Computed values

According to GGA-PBE, InAuPdPt in Pmm2, orthorhombic (+0.5% biaxial strain in the (001) plane) has a longest distance from Pd to its first shell of neighbours of 3.048 Å and a strain normal to the (001) plane of -0.531 %.